Formula; Case; Functional; Remark; Result
crystalline TiW gate on a-Al2O3; -; r2SCAN with HSE06 band edges; "a learned potential made the glass; doubtful"; hole Schottky barrier 3.93 eV
Ir2Si on AlN(000-1); -; r2SCAN with HSE06 band edges; this method failed its lab check; "electron Schottky barrier 2.08 eV; hole Schottky barrier 3.53 eV"
H as an interstitial at the interface of CoSi2(001) on Si0.5Ge0.5(001); 1.62×10¹⁴ per cm²; r2SCAN; "a nearly equal site gives another shift; the contact is strongly strained; an idealized interface; this method failed its lab check"; "interstitial energy in the Si0.5Ge0.5 interior with respect to the main interface site 1.12 eV; E_rel of the interface interstitial vs. the main interface site 0.00 eV; interstitial energy in the CoSi2 interior with respect to the main interface site -0.04 eV"
orthorhombic GeSe(001) with a cubic KCl(110) overlayer; -; r2SCAN+rVV10 with HSE06 band edges; -; "ΔEv (KCl relative to GeSe) -3.06 eV; ΔEc (KCl relative to GeSe) 2.20 eV"
Ca3Ru gate on a-ZrO2; -; r2SCAN; "a learned potential made the glass; this method failed a lab check: effective work function on HfO₂"; metal gate effective work function 3.497 eV
I4/mmm Rb2HgO2(001) on Pa-3 MgSe2(100); -; r2SCAN+rVV10 with HSE06 band edges; -; "ΔEv (Rb2HgO2 relative to MgSe2) 1.55 eV; ΔEc (Rb2HgO2 relative to MgSe2) 2.27 eV"
B27-TiB(101) grown on orthorhombic BaI2(001); -; r2SCAN+rVV10; this method failed a lab check: work of separation; separation work 0.81 J m⁻²
I41/amd HfSiO4(101) on Im-3m W(110); -; r2SCAN+rVV10; this method missed its lab check; static relative permittivity of the film normal to the interface 11.6